Calculated properties

| Crystal | Symmetry | Theory | Result |
|---|---|---|---|
| BaNiGa4 | Pmma | DFT (r2SCAN) | Ba 5d contribution to N(EF) in states per eV per Ba atom 0.29; Ni 3d contribution to N(EF) in states per eV per Ni atom 0.35; Ga 4s contribution to N(EF) in states per eV per Ga atom 0.068; Ga 4p contribution to N(EF) in states per eV per Ga atom 0.23 |
| HfSc5N4 | C2/m, No. 12 | DFT (r2SCAN) | Sc 3d contribution to N(EF) in states per eV per Sc atom 0.51; Hf 5d contribution to N(EF) in states per eV per Hf atom 0.38; N 2p contribution to N(EF) in states per eV per N atom 0.045 |
| Co4FeSc | F-43m, No. 216 | DFT (r2SCAN) | Sc 3d contribution to N(EF) in states per eV per Sc atom 0.45; Fe 3d contribution to N(EF) in states per eV per Fe atom 0.84; Co 3d contribution to N(EF) in states per eV per Co atom 0.92 |
| Nb4V3Mo4 | C2/m | DFT (r2SCAN) | Nb 4d contribution to N(EF) in states per eV per Nb atom 0.73; V 3d contribution to N(EF) in states per eV per V atom 1.27; Mo 4d contribution to N(EF) in states per eV per Mo atom 0.48 |
| GaZnCr4N2 | P-6m2, No. 187 | DFT (r2SCAN) | Cr 3d contribution to N(EF) in states per eV per Cr atom 0.70; Zn 3d contribution to N(EF) in states per eV per Zn atom 0.008; Ga 4s contribution to N(EF) in states per eV per Ga atom 0.013; Ga 4p contribution to N(EF) in states per eV per Ga atom 0.11; N 2p contribution to N(EF) in states per eV per N atom 0.066 |
| AgMg4 | I4/m, No. 87 | DFT (r2SCAN) | Ag 4d contribution to N(EF) in states per eV per Ag atom 0.026 |
| Rh6CrMg5 | Immm, No. 71 | DFT (r2SCAN) | Cr 3d contribution to N(EF) in states per eV per Cr atom 0.86; Rh 4d contribution to N(EF) in states per eV per Rh atom 0.52 |
| MoNbSe5 | P21/m, No. 11 | r2SCAN+rVV10 | Nb 4d contribution to N(EF) in states per eV per Nb atom 0.43; Mo 4d contribution to N(EF) in states per eV per Mo atom 0.33; Se 4p contribution to N(EF) in states per eV per Se atom 0.10 |
| ZnPtMg | P-62m, No. 189 | DFT (r2SCAN) | Pt 5d contribution to N(EF) in states per eV per Pt atom 0.15; Zn 3d contribution to N(EF) in states per eV per Zn atom 0.009 |
| Fe3Rh2 | I4/mmm | DFT (r2SCAN) | Fe 3d contribution to N(EF) in states per eV per Fe atom 0.86; Rh 4d contribution to N(EF) in states per eV per Rh atom 0.28 |
| Nb2FeSe4 | C2/m, No. 12 | DFT (r2SCAN) | Fe 3d contribution to N(EF) in states per eV per Fe atom 0.36; Nb 4d contribution to N(EF) in states per eV per Nb atom 0.60; Se 4p contribution to N(EF) in states per eV per Se atom 0.12 |
| PtPd2Sb | P4/mmm, No. 123 | DFT (r2SCAN) | Pd 4d contribution to N(EF) in states per eV per Pd atom 0.63; Pt 5d contribution to N(EF) in states per eV per Pt atom 0.64; Sb 5s contribution to N(EF) in states per eV per Sb atom 0.093; Sb 5p contribution to N(EF) in states per eV per Sb atom 0.86 |